crystal; symmetry; theory; result
C2 Cd1 Ga1 Hf4; P-6m2, hexagonal; DFT-PBEsol; "density 11.56 g/cm³; energy above competing phases 19 meV/atom; states at Fermi level 0.41 per eV per atom"
Al5 Ga1; P63/mmc, hexagonal; DFT-r2SCAN; "density 3.52 g/cm³; energy above competing phases 31 meV/atom; cohesive energy 3.44 eV/atom; states at Fermi level 0.35 per eV per atom"
B2 ScCu; -; r2SCAN+rVV10; "density 5.37 g/cm³; energy above competing phases -36 meV/atom; cohesive energy 4.44 eV/atom; states at Fermi level 0.61 per eV per atom"
Be2PO3N; P21/m; DFT-r2SCAN; "density 3.00 g/cm³; energy above competing phases 61 meV/atom; cohesive energy 5.73 eV/atom"
BeB2CN4; I-4; DFT-r2SCAN; "density 3.43 g/cm³; energy above competing phases 140 meV/atom; cohesive energy 6.22 eV/atom"
Gd3 Ni1 Sb3; Imm2, orthorhombic; DFT-r2SCAN; "density 7.87 g/cm³; energy above competing phases 15 meV/atom; cohesive energy 4.64 eV/atom; states at Fermi level 0.15 per eV per atom"
Po2Te; P4/mmm; DFT-r2SCAN; "density 8.47 g/cm³; energy above competing phases 59 meV/atom; cohesive energy 2.16 eV/atom; states at Fermi level 0.57 per eV per atom"
Sc2NS; P63/mmc; DFT-r2SCAN; "density 3.93 g/cm³; energy above competing phases 34 meV/atom; cohesive energy 6.05 eV/atom; states at Fermi level 0.42 per eV per atom"
Al1 Ga1 O3; Pna21, orthorhombic; DFT-r2SCAN; "density 5.05 g/cm³; energy above competing phases 11 meV/atom; cohesive energy 5.68 eV/atom"
TlLa2VMo2O12; C2/c; DFT-r2SCAN; "density 5.75 g/cm³; energy above competing phases 27 meV/atom; cohesive energy 6.03 eV/atom"
N6 Ta2 Ti2 W1; C2/m, monoclinic; DFT-PBEsol; "density 10.64 g/cm³; energy above competing phases 36 meV/atom; states at Fermi level 0.15 per eV per atom"
Ag2 In7 Zn1; I4/mmm, tetragonal; DFT-r2SCAN; "density 7.59 g/cm³; energy above competing phases 51 meV/atom; cohesive energy 2.40 eV/atom; states at Fermi level 0.39 per eV per atom"